Simulation summary

Compound  Case  Method  Remark  Δz of F from the topmost clean-surface atoms (positive outward) [Å]  Distance from the fluorine atom to its nearest silicon neighbor [Å]  Distance between F and its nearest F neighbour in the adsorbed layer [Å]  Bader effective charge of F [e]
transition state for F diffusion into Si-terminated IrSi(011)  axes b < a < c, the most weakly bound atom of an adsorbed layer of 5.1 F atoms/nm² (4 per cell), with the others left on the surface, between its most stable site up to 2.15 Å deep and that 2.15 to 4.3 Å deep  rev-vdW-DF2  a whole plane shifted sideways, so it may depend on the slab's size  -2.69  1.68  5.25  -0.86